crystal & symmetry & functional & result \\
\hline
Y-Zr-Zn compound YZr$_3$Zn$_4$ & R$\bar{3}$m, rhombohedral & r2SCAN & mean Bader atomic volume of yttrium 15.7 Å³; mean Bader atomic volume of zirconium 17.8 Å³; mean Bader atomic volume of zinc 21.3 Å³ \\
SrSc2S3 & P-3m1 & r2SCAN & mean Bader atomic volume of strontium 17.8 Å³; mean Bader atomic volume of scandium 11.1 Å³; mean Bader atomic volume of sulfur 27.4 Å³ \\
pyrochlore Pt$_2$Nd$_2$O$_7$ & - & r2SCAN & mean Bader atomic volume of neodymium 15.7 Å³; mean Bader atomic volume of platinum 13.3 Å³; mean Bader atomic volume of oxygen 12.0 Å³ \\
Cu$_4$Sr$_2$AsP$_3$ & P$\bar{4}$m2, tetragonal & r2SCAN & mean Bader atomic volume of strontium 17.1 Å³; mean Bader atomic volume of copper 13.5 Å³; mean Bader atomic volume of arsenic 20.3 Å³; mean Bader atomic volume of phosphorus 21.3 Å³ \\
CmCoH$_6$ & R$\bar{3}$m, rhombohedral & r2SCAN & mean atomic basin volume of curium from Bader analysis 17.9 Å³; mean Bader atomic volume of cobalt 10.5 Å³; mean Bader atomic volume of hydrogen 5.6 Å³ \\
NbRb$_5$S$_4$Cl$_2$ & Amm2, orthorhombic & r²SCAN+rVV10 & mean Bader atomic volume of rubidium 28.7 Å³; mean Bader atomic volume of niobium 14.5 Å³; mean Bader atomic volume of sulfur 38.7 Å³; mean Bader atomic volume of chlorine 37.9 Å³ \\
TiNb2Se6 & C2/m & r²SCAN+rVV10 & mean Bader atomic volume of titanium 9.6 Å³; mean Bader atomic volume of niobium 13.4 Å³; mean Bader atomic volume of selenium 27.0 Å³ \\
Ca2PbZrO6 & R3 & r2SCAN & mean Bader atomic volume of calcium 12.1 Å³; mean Bader atomic volume of lead 14.0 Å³; mean Bader atomic volume of zirconium 10.2 Å³; mean Bader atomic volume of oxygen 14.7 Å³ \\
CaSn2As2 & R-3m & r²SCAN+rVV10 & mean Bader atomic volume of calcium 14.4 Å³; mean Bader atomic volume of tin 25.3 Å³; mean Bader atomic volume of arsenic 32.4 Å³ \\
CePd2Ge2 & I4/mmm & r2SCAN & mean Bader atomic volume of cerium 20.9 Å³; mean Bader atomic volume of palladium 19.2 Å³; mean Bader atomic volume of germanium 18.0 Å³ \\
lanthanum bismuth oxide La$_2$Bi$_2$O$_7$ & Fd$\bar{3}$m, cubic & r2SCAN & mean Bader atomic volume of lanthanum 19.0 Å³; mean Bader atomic volume of bismuth 15.7 Å³; mean Bader atomic volume of oxygen 15.0 Å³ \\
Cr-Au-Zn compound CrAu$_{12}$Zn$_3$ & P4/mmm, tetragonal & r2SCAN & mean Bader atomic volume of chromium 11.4 Å³; mean Bader atomic volume of gold 18.5 Å³; mean Bader atomic volume of zinc 11.6 Å³ \\
hafnium niobium tin carbide Hf$_3$NbSn$_2$C$_2$ & P3m1, trigonal & r2SCAN & mean Bader atomic volume of hafnium 13.6 Å³; mean Bader atomic volume of niobium 14.4 Å³; mean Bader atomic volume of tin 26.4 Å³; mean Bader atomic volume of carbon 13.5 Å³ \\
Fe-Pt-Au compound FePt$_2$Au & R$\bar{3}$m, rhombohedral & r2SCAN & mean Bader atomic volume of iron 10.4 Å³; mean Bader atomic volume of platinum 17.0 Å³; mean Bader atomic volume of gold 16.6 Å³ \\
barium molybdenum fluoride BaMoF$_7$ & P2$_1$/m, monoclinic & r²SCAN+U & mean Bader atomic volume of barium 23.5 Å³; mean Bader atomic volume of molybdenum 8.9 Å³; mean Bader atomic volume of fluorine 13.8 Å³ \\
VFeAsO$_6$ & P4$_2$nm, tetragonal & r²SCAN+U & mean Bader atomic volume of iron 7.4 Å³; mean Bader atomic volume of vanadium 6.9 Å³; mean Bader atomic volume of arsenic 5.9 Å³; mean Bader atomic volume of oxygen 11.3 Å³ \\
Y-Zn-Al compound Y$_4$ZnAl$_3$ & Imm2, orthorhombic & r2SCAN & mean Bader atomic volume of yttrium 18.9 Å³; mean Bader atomic volume of zinc 30.9 Å³; mean Bader atomic volume of aluminum 31.1 Å³ \\
Mg3NiAl3Si2 & P-62m & r2SCAN & mean Bader atomic volume of magnesium 6.0 Å³; mean Bader atomic volume of nickel 30.1 Å³; mean Bader atomic volume of aluminum 10.3 Å³; mean Bader atomic volume of silicon 34.4 Å³ \\
Mg-Ni-Rh-Sn compound MgNiRhSn & F$\bar{4}$3m, cubic & r2SCAN & mean Bader atomic volume of magnesium 5.2 Å³; mean Bader atomic volume of nickel 15.4 Å³; mean Bader atomic volume of rhodium 21.3 Å³; mean Bader atomic volume of tin 18.2 Å³ \\
C$_7$H$_5$ClO$_3$ & P2$_1$/c, monoclinic & r²SCAN+rVV10 & mean Bader atomic volume of carbon 9.1 Å³; mean Bader atomic volume of hydrogen 4.3 Å³; mean Bader atomic volume of oxygen 16.6 Å³; mean Bader atomic volume of chlorine 28.7 Å³ \\
WTlAsO$_6$ & Ima2, orthorhombic & r2SCAN & mean Bader atomic volume of thallium 29.7 Å³; mean Bader atomic volume of tungsten 8.8 Å³; mean Bader atomic volume of arsenic 5.7 Å³; mean Bader atomic volume of oxygen 12.9 Å³ \\
Ti-Pt-Cu compound Ti$_3$Pt$_4$Cu & Pmma, orthorhombic & r2SCAN & mean Bader atomic volume of titanium 9.4 Å³; mean Bader atomic volume of platinum 19.8 Å³; mean Bader atomic volume of copper 11.3 Å³ \\
WMgYNaO$_6$ & P2$_1$, monoclinic & r2SCAN & mean Bader atomic volume of sodium 8.0 Å³; mean Bader atomic volume of yttrium 11.9 Å³; mean Bader atomic volume of magnesium 4.6 Å³; mean Bader atomic volume of tungsten 8.6 Å³; mean Bader atomic volume of oxygen 13.5 Å³ \\
SrCuF6 & P-1 & r2SCAN & mean Bader atomic volume of strontium 16.1 Å³; mean Bader atomic volume of copper 6.3 Å³; mean Bader atomic volume of fluorine 12.4 Å³ \\